We ran RPBE on P at the coincidence interface of Rh(111) with bcc Ta(110) (areal solute density 1/0.75 nm⁻², commensurate 6:5 surface cells, θ = 19.5°, ε(Ta) = -0.4%, -2.4%) (remark: not checked against measurements; an idealized interface, with no sites tried inside the Ta) and found that its segregation energy at the most stable site, relative to a substitutional site in bulk Rh (negative = favorable segregation) is -0.84 eV.

When Ru at the Rh(111)/TaN(0001) coincidence interface with Ta-terminated WC-type TaN (solute at an Rh site, 3.3 Å from the interface plane, 1.00 nm² of interface per solute atom, matching 16:13 surface unit cells, rotated 13.9°, TaN at 1.5% and 1.5% strain) is calculated with r²SCAN (remark: not checked against measurements; an idealized interface, with no sites tried inside the TaN), the energy change on moving the solute from a substitutional site in bulk Rh to the segregation site is 0.11 eV.